amorphous Ga-Zn-O with Ga:Zn = 1:5, O atom (bonded to 2 Ga and 2 Zn; 2.88 Å from the defect) at an O vacancy (charge 0; the missing O was bonded to 1 Ga and 2 Zn; nearest metals Zn at 1.6 Å, Zn at 1.6 Å, Ga at 1.6 Å, Zn at 3.2 Å and Zn at 3.4 Å) | r²SCAN (remark: such values missed their lab check; a learned potential made the glass; the sign means little, as η is near 1) | ¹⁷O QCC (C_Q) 3.85 MHz | η (EFG) 0.91
non-crystalline HfO2 layer over a non-crystalline In3GaZn2O8 underlayer, O vacancy (charge 0; 0.4 Å into the amorphous HfO2 from the interface; nearest its centre are Zn at 1.7 Å, In at 1.9 Å and Hf at 2.3 Å) in a stack | PBEsol on HSE06 geometries (remark: atoms' shifts narrowly missed their lab check; one small model of the interface) | defect-induced Zn 2p BE shift in the initial-state approximation (one atom, 1.7 Å from the defect center) 0.22 eV | defect-induced In 3d BE shift in the initial-state approximation (one atom, 1.9 Å from the defect center) -0.24 eV | defect-induced Hf 4f BE shift in the initial-state approximation (one atom, 2.3 Å from the defect center) -0.02 eV | defect-induced O 1s BE shift in the initial-state approximation (one atom, 2.4 Å from the defect center) -0.11 eV | defect-induced O 1s BE shift in the initial-state approximation (one atom, 2.5 Å from the defect center) -0.02 eV | defect-induced Hf 4f BE shift in the initial-state approximation (one atom, 2.6 Å from the defect center) -0.23 eV
amorphous In-Ga-O with In:Ga = 1:2, mean spectrum of 8 random O atoms, defect-free, quenched sample 5, 1 eV broadening, energy scale calibrated to ZnO's measured peak | LAK with a full core hole on r²SCAN geometries (remark: not checked against measurements; a learned potential made the glass) | σ_peak of the O K-edge absorption (single peak) 0.98 Mb
α-AlF3(01-12) at its sixfold site, reaction Al* + 3 F* + 2 H2(g) → Al vacancy + AlH2F(g) + 2 HF(g) at a top Al atom (originally bonded to 6 F), 1.92 nm² cell | r²SCAN+rVV10 (remark: this method missed its lab check on which materials etch) | overall reaction energy per atom removed 9.23 eV
the aqueous equilibrium [GaF3(H2O)3] ⇌ [GaF3(OH)(H2O)]⁻ + H2O + H⁺ | r²SCAN-D4/SMD//B3LYP-D4 with no outer waters and a literature proton hydration energy (remark: the same calculation in ωB97M-V/SMD missed its lab check; the method's mean absolute error on like measurements is 4.0 log units) | pK_a at 25 °C 4.3
low quartz (silicon dioxide), Na in an interstitial position next to a substitutional Hf impurity at the Si site (Na_{i}–Hf_{Si}), charge +1, atom: Na with 6 O at 2.23 to 2.48 Å and 2 Si at 2.81 to 2.87 Å, part of the defect | HSE06 ΔSCF on r²SCAN geometries (remark: such values missed their lab check, which had only other elements) | Na 1s core-level binding energy shift relative to interstitial Na in charge state +1 0.01 eV
initially bare 4H-SiC(11-20), after adsorbing 11.2 HF per nm², removal of one surface atom as SiF4(g), 1.07 nm² cell | rev-vdW-DF2//r²SCAN+rVV10 (remark: not checked against measurements; a rebuilt layer, which a real surface needn't reach; an upper bound) | removal energy of the most easily removed site found, with surface species providing any ligands 2.70 eV
La2O3(0001) (hexagonal, hydroxylated, 10.0 OH/nm²), band of the bend of OH bonded to three La (mixed with the antisymmetric La-O stretch of OH bonded to three La; the 6th highest in wavenumber of 6 such; 6 modes per cell), 1.2 nm² cell | r²SCAN+rVV10 (remark: such values missed their lab check in r2SCAN+rVV10; one of several forms of this termination) | ν̃_harm of the band's lowest-wavenumber component 376 cm-1 | upper end of the band's harmonic frequency range 440 cm-1 | ν̃_harm (E ⊥ surface) 421 cm-1 | harmonic wavenumber for an electric field parallel to the surface 404 cm-1
O elimination from adsorbed CH3C(O)CHC(CH2)O to adsorbed CH3C(O)CHCCH2 on Si-terminated IrSi(011) (lattice axes b < a < c) carrying 15.3 preadsorbed Si/nm², 1.57 nm² cell | rev-vdW-DF2 (remark: the barrier may be too high, as the path starts above the reactants' lowest state; the surface itself rearranges; the layer is metastable) | carbon-oxygen distance in the activated complex (bond being broken) 1.67 Å | transition-state imaginary-mode wavenumber with immobile slab atoms, sign dropped 125 cm-1 | net charge on the adsorbate at the saddle point (Bader partitioning) -2.89 e | ZPE(TS) − ZPE(reactant state) -0.05 eV
amorphous In-Ga-Zn oxide (In:Ga:Zn = 3:2:1), H atom (neighbours Ga at 1.62 Å (which has 4 O), In at 2.19 Å (5 O); nearest O at 2.51 and 2.52 Å) at an O vacancy holding one H (charge -1; as H on metal; the missing O was bonded to 2 In and 1 Ga; nearest metals Ga at 1.9 Å, In at 2.3 Å, In at 2.3 Å, In at 3.3 Å and In at 3.5 Å) | LAK on r²SCAN geometries (remark: such values missed their lab check, which had only other elements; a learned potential made the glass; it may ionize in a larger cell; metals trap two of the electrons, and in HSE06 such forms are almost never as stable as charge +1) | ²H quadrupole coupling constant C_Q 0.056 MHz | η (EFG) 0.58
polar Pca2₁ phase of HfO2 with 6.25 cat.% Sc and 6.25 cat.% P, stress-free, one quasi-random Hf28Sc2P2O64 cell, lowest unconstrained path found for polarization reversal in 32 formula units | r²SCAN+rVV10 | transition-state volume per cation 33.17 Å3 | calculated VBM–CBM gap (at the transition state) 4.52 eV
(-111) surface of β-ZrF4, ligand transfer F* + Ga(CH3)3 → CH3* + GaF(CH3)2, which hands CH3 to a top Zr atom (originally bonded to 6 F), 1.80 nm² cell | RPBE//r²SCAN+rVV10 (remark: r2SCAN+rVV10 missed its lab check on barriers; a higher saddle may lie on the way; a lower path may exist; a more strongly bound state lies off this path) | overall activation barrier including product desorption (maximum energy increase from any state to a subsequent one) 1.17 eV
monoclinic hafnium dioxide, substitutional Ag impurity at the Hf site (Ag_{Hf}), charge +2, spin 1/2, about C1 symmetry, nucleus: Ag with 6 O at 1.95 to 2.10 Å, part of the defect, 2.84 Å from the atom with the most spin | HSE (remark: transition-metal guests' couplings missed their lab check) | ¹⁰⁷Ag A-tensor principal component (smallest in magnitude) 3.26 MHz | intermediate-magnitude principal value of the ¹⁰⁷Ag hyperfine tensor 3.61 MHz | largest-magnitude principal value of the ¹⁰⁷Ag hyperfine tensor 4.05 MHz | core-polarisation contribution to the isotropic ¹⁰⁷Ag hyperfine constant 0.09 MHz
Ta(NMe2)5 adsorbed on hydroxylated β-Ga2O3(010), with 5.8 terminal OH and 5.8 bridging OH per nm², coverage 0.73 per nm², intact | ωB97M-V//r²SCAN+rVV10 (remark: not checked against measurements) | ΔE_ads (negative means binding) -1.19 eV
HF adsorbed on Si-terminated tetragonal MoSi2(112) precovered with 16.9 F per nm², 1.24 nm² cell | rev-vdW-DF2 (remark: this method missed its lab check on clean surfaces; the surface itself rearranges; the layer has a lower arrangement that the search missed; may include a further rebuilding of the surface) | binding energy to the surface (negative if bound) -0.24 eV | shift in adsorption energy vs. the clean surface (positive if weaker) 0.02 eV
decomposition of (CH3)2NNH2* into CH3N(CH2)NH2* and H* over Rh(111) with MeCp preadsorbed at 1.9 × 10¹⁴ cm⁻², 1.57 nm² cell | rev-vdW-DF2 (remark: this method missed its lab check on clean surfaces' barriers) | activation energy from the adsorbed reactant 0.69 eV